Relaxed structures from a DFT study of an O vacancy near the interface of HfO2 on GaAs(110)

They can include metastable forms and reference structures, such as a clean host or a free molecule. Learned potentials proposed many of the starting structures, and made any amorphous part.

A periodic cell (As96Ga96H8Hf78O155, charge -2), relaxed in HSE06:
433
Lattice="11.3358 12.0234 0 -11.3358 12.0234 0 -0.0142 0.5917 27.5038" pbc="T T T"
As -4.303 12.128 0.027
Ga 8.208 14.315 0.049
Ga -3.165 14.302 0.105
As 6.892 16.408 0.242
As -10.088 12.123 0.317
As -4.485 16.401 0.277
As 1.3 4.025 0.409
As 1.254 12.128 0.36
Ga -8.522 14.071 0.446
As 1.34 16.074 0.442
Ga -2.64 10.358 0.468
Ga 8.703 10.376 0.459
Ga 2.828 14.067 0.454
Ga -2.813 6.151 0.602
As -4.002 8.299 0.65
Ga 2.652 10.14 0.605
Ga -8.658 10.156 0.563
Ga -2.853 18.18 0.618
As 1.281 8.055 0.736
As 7.325 8.321 0.661
As 1.302 20.112 0.72
Ga 2.617 5.995 0.787
Ga 2.641 18.069 0.785
As -1.537 2.172 2.175
Ga -5.495 12.21 2.225
Ga 5.841 12.209 2.189
As -1.547 14.202 2.198
Ga 0 0.219 2.405
As -7.028 10.238 2.385
As 4.298 10.24 2.401
Ga -0.01 12.248 2.433
As -7.059 14.139 2.437
As 4.296 14.144 2.426
Ga -5.7 16.197 2.417
Ga 5.663 16.198 2.386
Ga -0.029 4.071 2.46
As 4.286 6.202 2.522
Ga -5.63 8.236 2.513
Ga 5.679 8.231 2.514
Ga -0.042 16.109 2.452
As 4.32 18.231 2.505
As -1.394 6.123 2.567
As -1.395 10.235 2.57
As -1.407 18.159 2.56
As -1.397 22.264 2.556
Ga -0.094 8.185 2.721
Ga -0.093 20.219 2.69
As 7.058 12.187 4.345
Ga -2.842 14.184 4.311
Ga 8.502 14.173 4.286
As 1.432 4.144 4.448
Ga -8.483 10.229 4.408
Ga 2.838 10.234 4.425
As -9.926 12.225 4.437
As -4.274 12.192 4.381
Ga 2.897 14.182 4.449
As -4.292 16.17 4.437
As 1.44 16.176 4.41
As 7.061 16.163 4.414
Ga -2.875 6.141 4.518
Ga 2.822 6.181 4.512
As -4.24 8.189 4.52
As 7.072 8.185 4.515
Ga -2.851 10.217 4.537
Ga 8.469 10.208 4.506
As 1.402 12.235 4.457
Ga -8.44 14.178 4.467
Ga -2.888 18.17 4.509
Ga 2.843 18.204 4.483
As 1.432 8.205 4.599
As 1.446 20.224 4.556
As -1.436 2.166 6.33
As -7.103 10.195 6.442
Ga -5.671 12.188 6.403
Ga 5.652 12.182 6.361
As -1.444 14.203 6.351
Ga -0.002 16.193 6.399
Ga 5.661 16.181 6.444
Ga -0.008 0.171 6.461
Ga -0.003 4.163 6.456
As -1.435 6.166 6.502
As 4.223 6.172 6.526
Ga -5.674 8.194 6.504
Ga 5.625 8.19 6.493
As -1.427 10.198 6.545
As 4.207 10.197 6.457
Ga -0.012 12.208 6.487
As -7.1 14.182 6.509
As 4.242 14.183 6.484
Ga -5.694 16.187 6.47
As -1.438 18.194 6.478
As 4.259 18.199 6.486
Ga -0.016 20.204 6.528
As -1.43 22.209 6.497
Ga -0.025 8.182 6.589
Ga 8.475 14.19 8.334
As -4.266 12.176 8.409
As 7.058 12.169 8.358
Ga -2.866 14.196 8.366
As 1.425 16.205 8.383
As 1.395 4.177 8.484
Ga -2.845 6.169 8.521
As -4.257 8.194 8.512
As 7.029 8.186 8.498
Ga -8.523 10.194 8.461
Ga 2.758 10.177 8.466
Ga 8.485 10.17 8.506
As -9.959 12.187 8.502
As 1.361 12.193 8.527
Ga -8.54 14.187 8.508
Ga 2.804 14.175 8.483
As -4.3 16.192 8.484
As 7.057 16.191 8.46
Ga -2.882 18.198 8.472
Ga 2.841 18.206 8.494
As 1.414 20.195 8.507
Ga 2.806 6.184 8.552
As 1.363 8.164 8.603
Ga -2.816 10.184 8.588
As -1.411 2.191 10.315
Ga 5.542 12.119 10.29
As -1.404 14.206 10.333
Ga -5.728 12.201 10.381
Ga 0.015 16.205 10.361
Ga 0.02 4.189 10.522
As -1.44 6.167 10.539
Ga -5.677 8.231 10.516
Ga 5.55 8.207 10.476
As -7.167 10.199 10.491
As 4.074 10.17 10.504
As -7.169 14.186 10.532
As 4.186 14.162 10.497
Ga -5.774 16.202 10.482
Ga 5.588 16.192 10.451
As -1.456 18.179 10.456
As 4.246 18.237 10.509
Ga 0.004 20.142 10.514
As -1.384 22.164 10.504
Ga -0.032 24.22 10.543
As 4.158 6.177 10.603
As -1.4 10.152 10.637
Ga -0.024 12.184 10.599
Ga 0.02 8.139 10.705
As 7.151 12.078 12.103
Ga 8.291 14.197 12.096
As -4.138 12.183 12.238
Ga -2.895 14.283 12.242
As 1.483 16.191 12.308
As 6.996 16.219 12.44
Ga -2.988 18.234 12.379
Ga -2.933 6.217 12.496
As -4.302 8.242 12.533
As 6.961 8.202 12.452
Ga 8.525 10.078 12.49
Ga -8.68 10.184 12.478
As -4.339 16.211 12.459
As 1.403 20.103 12.541
As 1.387 4.149 12.612
Ga 2.621 10.134 12.579
As -10.013 12.231 12.631
Ga 2.823 14.118 12.59
Ga 2.936 18.147 12.607
Ga 2.79 6.214 12.737
Ga -2.777 10.182 12.702
As 1.275 12.202 12.717
Ga -8.473 14.168 12.66
As 1.264 8.12 12.845
Ga 5.631 12.075 13.9
Ga -5.758 12.047 13.954
As 9.673 14.012 14.053
Ga -0.071 16.54 14.107
Ga -0.488 4.08 14.229
As -1.376 14.468 14.153
As -7.289 10.19 14.404
As 4.128 10.22 14.432
As -1.717 18.274 14.432
Ga -0.186 20.177 14.405
As -1.582 6.209 14.544
Ga -5.775 8.22 14.512
Ga 5.607 8.25 14.521
As 4.294 14.05 14.536
Ga 5.616 16.137 14.492
Ga -5.692 16.183 14.528
Ga 11.127 12.136 14.618
As -7.029 14.073 14.643
Ga -0.322 12.355 14.716
As 4.219 18.17 14.718
As -1.563 22.158 14.663
As 4.248 6.166 14.789
As -1.98 10.679 14.979
H 8.679 14.138 15.178
H -2.428 14.635 15.216
Ga 0.483 7.643 15.332
O 1.083 16.945 15.449
O 6.497 11.714 15.537
H 6.619 8.386 15.705
O -5.06 11.409 15.652
H -4.886 8.426 15.779
O 6.938 16.114 15.934
O 0.195 3.625 16.028
O -4.509 16.334 16.158
O 0.429 20.001 16.291
O 0.154 0.657 16.446
Hf 1.373 5.146 16.478
O 0.15 12.903 16.538
Hf 4.39 11.959 16.62
Hf -3.084 5.526 16.657
Hf -6.871 11.775 16.682
Hf -3.037 17.772 16.842
Hf 1.563 18.194 16.782
Hf -3.718 11.808 17.058
O -2.778 8.255 17.245
O -2.613 19.952 17.215
O -2.353 3.803 17.319
O 3.088 4.538 17.31
Hf -1.095 9.236 17.252
Hf 7.308 11.676 17.302
O -5.313 13.24 17.272
O -2.254 15.958 17.306
Hf -1.012 21.101 17.324
O -4.814 6.335 17.426
O -8.683 10.638 17.425
O 5.867 13.233 17.447
O -2.699 13.508 17.432
Hf -0.842 2.396 17.496
O 2.831 10.798 17.505
O 3.099 13.251 17.479
O 8.541 13.365 17.524
O -8.145 13.052 17.566
Hf -4.296 14.917 17.64
Hf 6.957 14.871 17.616
O 3.192 19.431 17.613
O 5.444 10.581 17.736
Hf -0.838 14.482 17.698
O 2.908 16.894 17.666
O -4.777 18.55 17.652
Hf 4.702 5.805 17.781
O 9.02 10.656 17.756
O -2.152 10.85 17.941
O 5.118 15.828 17.902
O 3.73 7.46 17.992
Hf 4.641 17.934 18.003
O 0.444 5.5 18.071
O -6.075 10.467 18.058
Hf -10.047 12.157 18.055
Hf 1.32 12.196 18.076
O 0.26 17.535 18.059
O 1.186 2.381 18.21
O 1.125 14.514 18.295
O -6.123 15.704 18.326
Hf -8.038 14.852 18.442
Hf 3.239 15.038 18.427
Hf -7.835 9.199 18.491
Hf 3.869 9.39 18.548
O 0.298 10.373 18.545
O -2.519 6.095 18.556
O 0.067 22.414 18.703
Hf -3.887 7.667 18.821
O -2.577 18.055 18.809
O -0.618 7.96 18.904
O 10.816 12.933 19.019
Hf -3.697 19.823 19.047
O -0.573 12.974 19.129
O -0.713 19.958 19.064
O -6.086 7.864 19.191
O -4.067 11.907 19.224
O 7.289 11.774 19.416
Hf -0.74 6.001 19.548
O -0.852 3.46 19.585
O 5.699 8.503 19.557
Hf 9.357 11.623 19.609
O 7.196 15.246 19.644
O -4.003 15.219 19.661
O -0.863 15.534 19.72
Hf -0.739 17.939 19.67
Hf -2.092 11.772 19.774
O 2.327 3.808 19.948
O 2.271 9.094 19.893
O -3.74 9.379 19.87
O -6.357 17.547 19.914
O 2.078 20.921 19.895
Hf -5.314 10.547 20.032
O -9.368 12.711 19.995
O 1.955 12.714 20.01
O 4.917 17.322 19.981
O 8.13 9.47 20.081
O -6.943 14.096 20.115
O 4.394 14.191 20.064
O 2.287 15.801 20.09
Hf 0.281 9.125 20.238
O -7.447 10.452 20.209
O 4.182 10.556 20.259
Hf 0.773 2.431 20.385
Hf 0.136 21.152 20.432
Hf 0.762 14.429 20.506
Hf 6.339 10.451 20.608
O -4.038 6.85 20.714
Hf -5.773 15.63 20.704
Hf -2.49 3.391 20.855
O 0.735 6.459 20.942
O 8.986 13.266 20.924
O -3.981 18.969 20.863
O -1.08 10.529 20.975
O -2.373 13.368 21.038
Hf -2.5 15.469 21.02
Hf 5.574 15.537 20.957
O -1.887 5.311 21.091
O 0.701 18.426 21.067
Hf -6.027 6.932 21.171
Hf 5.346 7.044 21.21
Hf -7.801 12.543 21.228
Hf 3.572 12.603 21.221
O -1.057 22.716 21.171
O -1.875 17.359 21.283
O -5.806 11.941 21.442
Hf 2.344 5.233 21.473
O 3.373 7.158 21.508
O 3.335 19.099 21.492
O -1.287 7.993 21.63
O 5.518 12.098 21.6
Hf 2.314 17.207 21.586
O -1.253 20.084 21.711
O -6.071 8.928 21.776
Hf 3.125 9.249 21.794
Hf 3.107 21.197 21.784
O 0.199 1.333 22.04
O 0.997 3.725 22.033
O 5.281 9.003 22.008
O 7.289 16.392 22.049
O 0.111 13.345 22.139
O -7.19 16.292 22.086
O -4.118 16.422 22.066
O 1.14 8.957 22.201
O 0.934 15.733 22.154
O 4.138 16.296 22.244
O 1.145 20.954 22.289
O 7.588 10.895 22.365
O -3.288 11.276 22.431
Hf -3.082 6.343 22.462
O -8.23 11.07 22.633
O 3.097 11.125 22.624
O -8.434 13.864 22.561
O 2.906 13.887 22.576
O -5.338 14.339 22.57
Hf -3.146 18.323 22.61
Hf -2.007 9.644 22.686
O 5.977 14.37 22.672
Hf -2.114 21.647 22.733
O -1.966 3.006 22.782
Hf 9.716 12.927 22.824
O -2.014 15.052 22.945
Hf 0.232 7.263 22.995
Hf -1.742 12.892 22.983
O -5.391 6.576 23.081
O -5.426 18.625 23.134
Hf 0.209 19.273 23.092
O -3.558 8.406 23.186
Hf -4.964 12.304 23.231
O 1.788 5.905 23.295
Hf 6.317 12.3 23.392
O 1.795 17.936 23.401
O -3.559 20.343 23.386
O -1.296 6.041 23.531
Hf 1.014 2.434 23.683
O -1.348 18.108 23.665
Hf -5.488 8.701 23.808
O -1.061 11.134 23.788
Hf 0.956 14.429 23.768
Hf -7.08 15.081 23.786
O -1.287 23.195 23.823
O -7.749 8.829 23.937
Hf 4.243 15.071 23.938
Hf 7.633 15.258 23.92
Hf 5.857 8.723 23.969
O 3.543 8.931 24.01
O 7.964 13.217 24.004
Hf -3.774 15.244 23.996
O -1.052 8.583 24.146
O -5.684 10.657 24.18
O -3.454 13.244 24.167
O -1.064 20.65 24.191
O -3.474 5.375 24.39
O 5.609 10.667 24.385
O -6.642 13.027 24.382
O 4.642 13.016 24.474
O -3.545 17.368 24.484
O -0.549 1.464 24.562
O 4.002 5.118 24.608
Hf 3.486 11.4 24.601
Hf -7.811 11.462 24.568
O -9.553 12.441 24.699
O 1.777 12.454 24.732
O -0.605 13.47 24.688
O 2.498 3.24 24.769
O 0.23 4.239 24.841
O 2.453 15.271 24.825
O 4.039 17.106 24.772
O 5.966 15.611 24.944
O 0.2 16.269 24.929
O -5.47 15.599 24.954
O 0.926 7.274 25.129
Hf -5.551 17.74 25.131
Hf 5.865 17.755 25.098
Hf 2.062 5.27 25.207
O 0.901 19.323 25.181
Hf -1.483 5.112 25.307
Hf 2.063 17.291 25.292
O 0.987 9.852 25.383
Hf 0.035 11.684 25.435
Hf -1.515 17.109 25.396
O 0.97 21.906 25.36
Hf 0.011 23.718 25.388
O -5.546 7.669 25.468
O 5.662 7.637 25.574
Hf 2.573 20.6 25.646
O -2.5 3.423 25.741
Hf 2.577 8.545 25.708
O -2.551 15.435 25.823
Hf -0.58 8.579 26.049
Hf -0.594 20.613 26.085
O -7.875 10.341 26.302
O 3.125 6.735 26.418
O 3.432 10.328 26.366
O 3.136 18.837 26.421
O -1.583 6.781 26.533
O -1.323 10.419 26.593
O -1.599 18.813 26.58
O -1.314 22.471 26.602
H -7.47 14.624 26.807
H 3.873 14.623 26.801
H -4.918 8.822 26.959
H 6.399 8.858 26.979
As 7.039 12.734 27.489
